DFT results

Al5NP2As2 (R3m), on the lattice of Ga5NP2As2 by PBE -> average distance from each atom to its closest neighbor 2.283 Å, mean first-shell distance ⟨R⟩ for the Al site 2.356 Å
SnGe2Si2 (Cm), -1% biaxial strain in the (100) plane by PBEsol -> maximum first-shell Ge–neighbour separation r_max 2.617 Å, out-of-plane strain ε⊥ for the (100) orientation 0.571 %
tetragonal tungstia (P4/nmm, no. 129) by PBEsol -> crystallographic density Dx 6.907 g/cm^3, average distance from each atom to its closest neighbor 1.837 Å, lattice parameter a 5.338 Å, c-axis length 3.912 Å, shortest W nearest-neighbor distance 1.773 Å [lab value: a = 5.25, c = 3.915 Å (tetragonal, above 700 °C); WO3 (P21/c): density 7.16 g/cm³ (crystalline, approximate)]
Pb3ZrTi2O9 (Pm, no. 6), +2.25% biaxial strain in the (001) plane by PBEsol (remark: doubtful) -> me* 1.03 m_0
Mn2TlP3 (P-6m2), at 9 GPa by r2SCAN -> net magnetization 0.6 μ_B/atom
Sr2ZrPbS6 (P-3m1, no. 164), at 4.5 GPa by PBE -> average DOS within approximately ±0.2 eV of the Fermi level 0.181 states/eV per atom
In4Ga3As7 (R3m), R3m order with 29% unlike pairs by SevenNet-l3i5 (machine-learned potential) (remark: without LO-TO splitting) -> highest phonon wavenumber at q = 0 (without LO–TO splitting) 228 1/cm
Mg4Zn3O7 (R-3m, no. 166) by SevenNet-l3i5 (machine-learned potential) -> ΔEf -2.1 eV atom⁻¹
BaCaZr2O6 (Fm-3m) by PBE -> average distance from each atom to its closest neighbor 2.267 Å, lattice parameter a 8.374 Å, average Zr-site bond length (6 nearest neighbors) 2.094 Å
Al3SbAs2O12 (C2, no. 5) by PBE -> atomic volume 15 A^3/atom
Co2SiWO7 (Cm, no. 8) by PBE (remark: doubtful) -> me* 5.85 m_0
HfZr4VN6 (Pm, no. 6) by AM05 -> average DOS within approximately ±0.4 eV of the Fermi level 0.397 states/eV per atom, spin polarization P close to the Fermi level 7.99 %, largest single-site spin moment (m_max) 0.709 μB